Fe3Ni2 (P4/mmm), -1.2% biaxial strain in the (001) plane by PET-OMat-S (machine-learned potential) => total energy per atom referenced to zero strain 2.419 meV/atom, avg. in-plane stress (+ = tension) -2.927 GPa
HfTaCSi (R3m), on the lattice of HfMoCSi by DFT (PBEsol) => mean density of states in a window of roughly ±0.2 eV centred on EF 0.693 states/eV per atom, Fermi velocity averaged over the Fermi surface 3.577 10⁵ m/s
CoAl (R-3m), C2/m order by revTPSS => mean density of states in a window of roughly ±0.4 eV centred on EF 0.830 states/eV per atom, spin polarisation near the Fermi level -43.60 %, highest spin moment of any atom 0.837 μ_B
KLaSn2O6 (P4/mmm) by DFT (PBEsol) => computed Eg^dir 1.337 eV
SnPbSeTe (P4/mmm), +1.5% uniaxial strain along [001] by PET-OMAD-S (machine-learned potential) => cell volume per atom 30.5 Å³ per atom
NaCuH2O2 (Pm) by DFT (PBEsol) => cell volume per atom 9.4 Å³ per atom
ZrTi2NiSi4 (Pmm2) by DFT (PBEsol) => ΔEf -0.53 eV per atom
V3Mn3Si2 (Pm) by MACE-MPA-0 (machine-learned potential) => bulk elastic modulus 193 GPa
CdSiN2 (R3m), on the lattice of ZnSiN2 by DFT (PBE) (remark: without LO-TO splitting) => highest phonon wavenumber at q = 0 (without LO–TO splitting) 1192 cm^-1
marcasite-type FeP2 (Pnnm) by GW (G0W0@PBEsol) => computed band gap 0.49 eV [experiment: band gap = 0.37 eV]
Hf3SiO8 (Pmm2) by DFT (PBEsol) => ρ_calc 9.058 g/cm³, average distance from each atom to its closest neighbor 1.897 Å, unit-cell edge length a 3.399 Å, unit-cell edge length b 7.043 Å, lattice constant c 5.295 Å, avg. NN distance at the Si site (4 neighbors) 1.777 Å
ordered PbS0.5Se0.5 (R-3m), at 0.5 GPa by MACE-MPA-0 (machine-learned potential) => frequency of the lowest Γ-point optical mode (negative values denote imaginary frequencies) 44.73 cm^-1
MgPb2Hg3S6 (P4/mmm) by DFT-LDA (remark: doubtful) => mean density of states in a window of roughly ±0.4 eV centred on EF 0.244 states/eV per atom
ordered Ga0.75Al0.25N (Cm) by PET-OMAD-S (machine-learned potential) => cell volume per atom 11.2 Å³ per atom
MgCdPb2O4 (P4mm) by rev-vdW-DF2 => cell volume per atom 17.7 Å³ per atom
ZrSiC2 (R3m) by DFT (PBE) => ΔEf -0.01 eV per atom